First-principles data

formula & case & theory & remark & result \\
\hline
anatase TiO2 with 1 Al for Ti and 1 V for Ti in 16 formula units & lowest arrangement found, stress-free, space group P1 & r2SCAN+rVV10 & not checked against measurements & Δr$_{max}$(O) from the ideal site 0.10 Å \\
amorphous InGaZnO4 of low density (4.75 g/cm³) & interstitial H (charge +1) & r2SCAN & not checked against measurements; a learned potential made the glass; without the cell's charged background, about 0.2 eV higher per unit of positive charge; with the core hole its sign may differ; some sites aren't minima in HSE06; some sites include a lasting rearrangement of the glass & O 1s core-level shift ΔE$_B$ in the initial-state approximation, averaged over O within 4 Å of the defect excluding hydroxyl groups and referenced to those atoms without the defect (mean value for 32 sites) 0.15 eV; initial-state O 1s core-electron binding energy shift (ΔCEBE) from the same atoms in the defect-free host, averaged over non-hydroxyl O within 4 Å of the defect, minimum of 32 sites sampled -0.22 eV; defect-induced change in the average initial-state 1s binding energy of the same non-hydroxyl oxygen atoms within 4 Å of the defect (maximum across 32 sites) 0.30 eV \\
Sn-doped rutile TiO$_2$ (1 Sn replacing Ti in 8 formula units) & epitaxial (001) film, misfit strain +2%, P1 symmetry, a ≤ b in the ideal rutile setting & PBEsol & the same calculation in r2SCAN+rVV10 missed its lab check; functionals disagree on whether it's polar; the cell is polar, so this may be a frozen ferroelectric's response; r2SCAN+rVV10 missed a lab check of how strain shifts anatase's soft mode; undoped rutile TiO2 comes out much too soft & soft TO mode frequency for E ∥ a 54 1/cm; soft TO mode frequency for E ∥ b 54 1/cm; wavenumber of the soft transverse optical phonon polarised along c 88 1/cm; fractional soft-mode contribution to ε$_{ion}$ along a 0.33; soft-mode share of the b-axis lattice permittivity 0.30; c-axis soft-mode contribution normalized to the c-axis ionic dielectric constant 0.41 \\
Ge-I & migration of the Ni interstitial, path: the lowest for long-range travel, charge 0 & r2SCAN & an unconfirmed saddle; this method missed its lab check & lowest eigenvalue of the saddle-point elastic dipole tensor relative to the orientation-averaged ground state (positive for lattice expansion) -2.4 eV; intermediate principal component of the activation elastic dipole, saddle point minus orientation-averaged ground state (positive if it expands the crystal) -1.0 eV; largest eigenvalue of ΔP$_{ij}$ = P$_{ij}$(saddle) − ⟨P$_{ij}$(ground state)⟩ averaged over orientations (positive for lattice expansion) -0.1 eV \\